At the DFT-r2SCAN level, CHfMoN (P3m1, No. 156) shows a V/N of 11.4 Å³ per atom.

According to DFT-PBEsol, Ba<sub>2</sub>MoO<sub>6</sub>Sr (Fm-3m, No. 225) has a V/N of 15.6 Å³ per atom.

According to GFN1-xTB (tight binding), SiSn (P4<sub>1</sub>22, No. 91) has a V/N of 26.8 Å³ per atom.

According to rev-vdW-DF2, GeSe<sub>2</sub>Sn (Pmn2<sub>1</sub>, No. 31) (+1% [100] uniaxial strain) has a V/N of 25.5 Å³ per atom.

According to DFT (LDA), Ca5PdAu4 (P4/mmm) has a V/N of 21.4 Å³ per atom.

According to PET-OMAD-S (machine-learned potential), CdPb<sub>6</sub>Se<sub>8</sub>Sn (P2/m, No. 10) (-0.5% [100] uniaxial strain) has a V/N of 27.3 Å³ per atom.

At the DFT-r2SCAN level, CSi<sub>4</sub>Sn<sub>3</sub> (Pmm2, No. 25) (biaxially strained by -1% in the (001) plane) shows a V/N of 21.7 Å³ per atom.

According to vdW-DF2, AuLiO<sub>4</sub>Sr<sub>2</sub> (P4/mmm, No. 123) has a V/N of 15.1 Å³ per atom.

At the SG4 level, GeSi<sub>5</sub> (C222, No. 21) (biaxially strained by +3% in the (001) plane) shows a V/N of 20.9 Å³ per atom.

At the DFT-r2SCAN level, In<sub>4</sub>Ni<sub>3</sub>PdSr<sub>4</sub> (Pm, No. 6) (biaxially strained by -2% in the (010) plane) shows a V/N of 23.3 Å³ per atom.

At the SevenNet-0 (machine-learned potential) level, Ni<sub>3</sub>Sb<sub>2</sub> (Ibam, No. 72) shows a V/N of 16.1 Å³ per atom.

According to HISS, Cl<sub>2</sub>H<sub>4</sub>K<sub>3</sub>Rb<sub>3</sub> (C2, No. 5) has a V/N of 28.3 Å³ per atom.

At the DFT-r2SCAN level, Ge<sub>3</sub>Si<sub>4</sub>Sn (Pmm2, No. 25) (biaxially strained by +3% in the (010) plane) shows a V/N of 23.8 Å³ per atom.

According to DFT-HSE06, Hf<sub>3</sub>NiO (Cmcm, No. 63) has a V/N of 15.5 Å³ per atom.

At the r2SCAN+rVV10 level, PtScTi (P-62m, No. 189) shows a V/N of 18.4 Å³ per atom.

According to PET-OMat-S (machine-learned potential), IrMoTaV (F-43m, No. 216) has a V/N of 15.4 Å³ per atom.